Simulation summary

| Formula | Symmetry | Theory | Result |
|---|---|---|---|
| Rb2MnP2S6 | P21/c | r2SCAN+rVV10 | mean Rb Bader volume 28.1 Å3; mean Mn Bader volume 12.0 Å3; mean P Bader volume 10.6 Å3; mean S Bader volume 31.4 Å3 |
| BaCu2(TeO3)2Cl2 | P21 | r2SCAN+U | 5p-projected electron count per Ba site in the occupied bands 5.9; occupied Ba 5p band center relative to the valence band maximum -10.49 eV; 3d-projected electron count per Cu site in the occupied bands 9.2; occupied Cu 3d band center relative to the valence band maximum -3.29 eV; 5s-projected electron count per Te site in the occupied bands 1.3; occupied Te 5s band center relative to the valence band maximum -8.13 eV |